tetragonal ThNBr (P4/nmm) / r²SCAN+rVV10 / electron density-of-states effective mass: 0.72 m_0 / effective DOS N$_{c}$ (T = 300 K): 1.5e+19 cm⁻³ / energy separation to the next conduction band: 0.89 eV / hole effective mass m$_{h}$*: 1.2 m_0 / m$_{h}$* (DOS): 6.0 m_0 / valence-band effective DOS at 300 K: 3.7e+20 cm⁻³
Li4GaBr5 (P3m1) / r²SCAN+rVV10 / electron density-of-states effective mass: 2.3 m_0 / effective DOS N$_{c}$ (T = 300 K): 8.5e+19 cm⁻³ / energy separation to the next conduction band: 0.59 eV / hole effective mass m$_{h}$*: 7.4 m_0 / m$_{h}$* (DOS): 5.7 m_0 / valence-band effective DOS at 300 K: 3.4e+20 cm⁻³
orthorhombic Ba$_{3}$CaSi$_{2}$ (Ibam) / r2SCAN / electron density-of-states effective mass: 0.24 m_0 / effective DOS N$_{c}$ (T = 300 K): 2.9e+18 cm⁻³ / energy separation to the next conduction band: 0.63 eV / hole effective mass m$_{h}$*: 0.48 m_0 / m$_{h}$* (DOS): 0.58 m_0 / valence-band effective DOS at 300 K: 1.1e+19 cm⁻³
monoclinic BaAgAuGeSe$_{4}$ (C2) / r²SCAN+rVV10 / electron density-of-states effective mass: 0.58 m_0 / effective DOS N$_{c}$ (T = 300 K): 1.1e+19 cm⁻³ / energy separation to the next conduction band: 1.53 eV / hole effective mass m$_{h}$*: 0.42 m_0 / m$_{h}$* (DOS): 0.46 m_0 / valence-band effective DOS at 300 K: 7.9e+18 cm⁻³
monoclinic C$_{14}$H$_{13}$NOS (P2$_{1}$) / r²SCAN+rVV10 / electron density-of-states effective mass: 11 m_0 / effective DOS N$_{c}$ (T = 300 K): 9.8e+20 cm⁻³ / energy separation to the next conduction band: 0.00 eV / hole effective mass m$_{h}$*: 9.4 m_0 / m$_{h}$* (DOS): 9.7 m_0 / valence-band effective DOS at 300 K: 7.6e+20 cm⁻³
orthorhombic Ga$_{2}$TaSbO$_{8}$ (Cmmm) / r2SCAN / electron density-of-states effective mass: 0.83 m_0 / effective DOS N$_{c}$ (T = 300 K): 1.9e+19 cm⁻³ / energy separation to the next conduction band: 1.38 eV / hole effective mass m$_{h}$*: 1.7 m_0 / m$_{h}$* (DOS): 1.6 m_0 / valence-band effective DOS at 300 K: 5.3e+19 cm⁻³
CsCaErCl6 (P312) / r²SCAN+rVV10 / electron density-of-states effective mass: 6.9 m_0 / effective DOS N$_{c}$ (T = 300 K): 4.5e+20 cm⁻³ / energy separation to the next conduction band: 0.00 eV / hole effective mass m$_{h}$*: 8.1 m_0 / m$_{h}$* (DOS): 15 m_0 / valence-band effective DOS at 300 K: 1.5e+21 cm⁻³
triclinic C$_{4}$H$_{4}$N$_{4}$O$_{8}$ (P$\bar{1}$) / r²SCAN+rVV10 / electron density-of-states effective mass: 13 m_0 / effective DOS N$_{c}$ (T = 300 K): 1.2e+21 cm⁻³ / energy separation to the next conduction band: 0.00 eV / hole effective mass m$_{h}$*: 14 m_0 / m$_{h}$* (DOS): 14 m_0 / valence-band effective DOS at 300 K: 1.3e+21 cm⁻³